β-Si3N4(10-10) with 4.5 × 10¹⁴ NH2/cm² and 4.5 × 10¹⁴ NH/cm², etch step (*N)2SiF2 + HF(g) → (*N)SiF3 + *NH (HF breaking the Si-N back bond, with a neighbouring group of the surface as the proton's relay; once the site has reacted with 1 HF), simulation cell of 1.32 nm² by RPBE//r²SCAN+rVV10 (remark: r2SCAN+rVV10 missed its lab check on barriers) => activation barrier (from the adsorbed state) 1.53 eV, transition-state energy (relative to the separated reactants) 0.97 eV, reverse barrier 1.63 eV
zinc-blende GaP, Pt_Ga, charge +1, spin 1, about Cs symmetry, nucleus: Ga with 4 P at 2.35 to 2.38 Å, 3.9 Å from the atom with the most spin by DD-PBE0 on HSE06 geometries (remark: the ground state is unsure) => net spin on the atom (in its Voronoi cell) 0.025 electrons
iridium interstitial in amorphous TiSi2O6, EF at midgap by HSE06 on r²SCAN geometries (remark: not checked against measurements; a learned potential made the glass) => most stable charge state 1 e
(101)-oriented α-cristobalite SiO2 with a single-silanol surface concentration of 4.9 × 10¹⁴ cm⁻², Cr atom (in C5CrO5; bonded to 5 C, and to O of the surface) of the adsorbed product of the step Cr(CO)6 → Cr(CO)5* + CO, 0.61 nm⁻² coverage by PBEsol ΔSCF on r²SCAN+rVV10 geometries (remark: not checked against measurements; the product may have lower forms; less sure for a transition metal in a compound) => core-level Cr 2p3/2 binding-energy shift (relative to Cr bonded to 6 C in gaseous Cr(CO)6) -1.15 eV
bare m-ZrO2(-111) surface, N atom (bonded to H, N and C) of intact adsorbed benzotriazole, 0.75 nm⁻² coverage by HSE06 ΔSCF on r²SCAN+rVV10 geometries (remark: its lab check passed, but had no case like this) => core-level N 1s binding energy (from the vacuum level of the adsorbate-free surface, calibrated to one measured line) 407.61 eV
WO3 (amorphous), reaction W-O + H2S → W-SH + H-O of one molecule with one W-O bond, one typical bond, r = 2.02 Å, θ(W–O–W) = 170°, nearest neighbors of attacked W: 5 O, of leaving O: 2 W by r²SCAN on r²SCAN+rVV10 geometries (remark: not checked against measurements; a learned potential made the glass; other bonds change too; its cells are open ones, with large voids; the search is unsure in glasses with a metal) => energy of the molecule beside the bond before it reacts (relative to the free gas and the empty glass) -0.51 eV
hydroxyl-terminated α-Al2O3(0001) (15.3 μ-OH/nm²), gain peak (mostly the O-H stretch of hydrogen-bonded OH bonded to two Al and Ru; the lower in wavenumber of 2 such) in the infrared difference spectrum (after less before, reacting groups only, field normal to the surface, 20 cm-1 line width) of the step O-H* + RuCp2 → O-Ru(C5H5)* + CpH, in-plane cell area of 1.4 nm² by r²SCAN+rVV10 (remark: not checked against measurements; the product may have lower forms) => infrared intensity gained (per cell, as that of one line of the same height) 9.7 km/mol
reaction Hf(CH3)2Cp2* → Hf(cyclo[CCHCHCHCH])(CH3)2(Cp)* + H* on Hf/N-terminated HfN(100) by harmonic transition-state theory on rev-vdW-DF2 (remark: this method missed its lab check on barriers; the saddle has no imaginary mode on a rigid slab) => log10 of the backward rate constant in s⁻¹ (300 °C, per site at unit coverages) -8.3, log10 of the reaction probability per collision from the gas (300 °C) -1.8
shorted MIM capacitor with a wurtzite GaN(0001) layer and SrVO3(001) electrodes (SrO termination), 8 cation planes thick, cubic perovskite SrVO3 strained to fit the film, abrupt single-domain model, planes counted from the interface that the polarization points away from by r²SCAN+rVV10 (remark: not checked against measurements; an electrode reconstructed) => out-of-plane polar cation-anion offset in cation plane 7 0.59 Å, out-of-plane polar cation-anion offset in cation plane 8 0.57 Å
second intermediate in the aqueous cleavage of the In-O bond of In(OH)2(H2O)-OIn(OH)2(H2O) (a cluster model of In2O3) by acetic acid, 3 further explicit waters, etchant at 1 mol/L, a path on which the metal first binds the new group; at this point: with the bond whole and a new group other than water on the metal by B3LYP-D4/C-PCM => In-O distance (bond to the leaving group) 2.140 Å
HCOOH* → CHOH* + O* step on the (211) facet of Ir precovered with 1.6 hfac per nm², 1.82 nm² cell, hfac: hexafluoroacetylacetonate by harmonic transition-state theory on RPBE//rev-vdW-DF2 => log10 of the forward rate constant in s⁻¹ (200 °C) 1.5, log10 of the forward rate constant in s⁻¹ (300 °C) 3.3, log10 of the forward rate constant in s⁻¹ (400 °C) 4.7, log10 of the backward rate constant in s⁻¹ (300 °C, per site at unit coverages) 1.8
(111) surface of germanium with every outermost atom terminated by a single hydrogen atom, etch step (*Ge)GeH3 + HF(g) + H2O(g) → *GeH + GeH3F(g) + H2O(g) (HF breaking the last Ge-Ge back bond, with H2O as the proton's relay), simulation cell of 1.25 nm² by transition-state theory on HSE06-D3(BJ)//r²SCAN+rVV10 with a CCSD(T) cluster correction (remark: r2SCAN+rVV10 missed its lab check on barriers) => log10 of the rate constant of crossing the barrier in s⁻¹ (from the adsorbed state, 25 °C) -21.1, log10 of the rate constant of crossing the barrier in s⁻¹ (from the adsorbed state, 250 °C) -7.8, log10 of the rate constant of crossing the barrier in s⁻¹ (from the adsorbed state, 600 °C) -0.8
As on Al's site near the interface of Al2O3 on cation-terminated In0.5Ga0.5As(001), 1.5 Å into the amorphous Al2O3 from interface 1, the upper cation-terminated (001) face of In0.5Ga0.5As against Al2O3, at a site bonded to 4 O by HSE06 (remark: one site in one model; one charge is only metastable; includes a wider rearrangement of the stack; not converged with the cell's size; this method missed its lab check) => transition level above valence band of In0.5Ga0.5As (0/-2) 1.54 eV, transition level below conduction band of In0.5Ga0.5As (0/-2) -1.02 eV, transition level above valence band of amorphous Al2O3 (0/-2) 3.83 eV, transition level below conduction band of amorphous Al2O3 (0/-2) 1.60 eV, transition level above valence band of In0.5Ga0.5As (-1/-2) 1.53 eV, transition level below conduction band of In0.5Ga0.5As (-1/-2) -1.01 eV
gaseous BCl2(hfac), name: dichloro(hexafluoroacetylacetonato)borane by binary-encounter-Bethe (BEB) theory on G0W0 levels//ωB97X-D3(BJ) (remark: not checked against measurements) => electron energy at the peak of the ionization cross section 94 eV
amorphous phase of In-Ga-Zn-O with 2:1:3 cation stoichiometry, Ga atom (neighbours O at 1.81, 1.82, 1.83 and 2.00 Å; nearest metal In at 2.96 Å; 2.51 Å from the defect) at interstitial H (charge +1; as a hydroxyl; nearest metals Zn at 2.3 Å, Ga at 2.5 Å, Ga at 2.6 Å, In at 2.6 Å and In at 2.9 Å) by r²SCAN ΔSCF (remark: not checked against measurements; a learned potential made the glass; without the cell's charged background, about 0.2 eV higher per unit of positive charge) => core-level Ga 2p binding-energy shift (relative to its element's mean in the defect-free film) -0.16 eV
ZB InP, Ag_In, lowest formation energy configuration for each q by DD-r²SCAN => transition level above valence band (0/-1) 0.38 eV, pressure coefficient of the transition level's height above the valence band (0/-1) 0 meV/GPa, pressure coefficient of the transition level's depth below the conduction band (0/-1) 88 meV/GPa
CF3C(O)CCO adsorbate on Rh(100) by rev-vdW-DF2 (remark: this method missed its lab check) => formation energy (against H2O(g), CH4(g), HF(g) and H2(g)) 6.31 eV
hafnon (HfSiO4), F_O–Al_Si center, charge -1, spin 1/2, about Cs symmetry, nucleus: Hf with 7 O at 2.14 to 2.32 Å and 1 F at 2.23 Å, with the most spin by DD-PBE0 on HSE06 geometries (remark: this charge is never the stable one) => net spin on the atom (in its Voronoi cell) 0.678 electrons
wurtzite AlN, Ir_Al, M_tot = 3 μ_B at q = -1, M_tot = 2 μ_B at q = -2 by r2SCAN (remark: such values missed their lab check) => emission width at 0 K (hole capture at charge -2) 0.44 eV
tetragonal BaTiO3 (P4mm), Si on Ba's site by HSE06 (remark: the perfect host is probably unstable at 0 K; the host's gap is unsure) => transition level below conduction band (+2/+1) 0.30 eV, transition level below conduction band (+1/0) 0.03 eV
Nb at the coincidence interface of Mo(110) with two sheets of graphene, one solute atom in 1.12 nm², cells matched 16:22 at the surfaces, in-plane twist 6.2°, graphene strains -0.1% and -2.6% by RPBE+D4 (remark: not checked against measurements; an idealized interface, with no sites tried inside the graphene; its dispersion energy is unsure; its electronic state is unsure) => segregation energy from a substitutional site in bulk Mo (negative if bound) (most stable site) -0.07 eV
missing oxygen atom with 2 added fluorine atoms near the Si(001)/Si4O5N2 interface, 0.6 Å from interface 2 on the Si side by HISS (remark: one site in one model; a nearby site is lower; a lower state of another sort isn't counted; not checked against measurements) => passivation reaction energy (negative if exothermic) exchanging atoms with F2 molecules (Fermi level at mid-gap of Si) -7.85 eV, passivation reaction energy (negative if exothermic) from 2 HF, releasing H2 (Fermi level at mid-gap of Si) -1.76 eV
product complex (PC) for the ligand exchange InF3(g) + BBr3(g) → InBrF2(g) + BBr2F(g), multiplicity = 1 by PW6B95-D3(BJ)//ωB97X-D3(BJ) (remark: not checked against measurements) => enthalpy at 298 K relative to the separated reactants -225.4 kJ/mol
VSi2 (P6222, #180), B_i, in equilibrium with B2H6 and H2 at 1 bar each, compound phases excluded by r2SCAN (remark: not checked against measurements) => log10 of the solubility in B atoms per host atom (100 °C) -12.4, log10 of the solubility in B atoms per host atom (400 °C) -4.9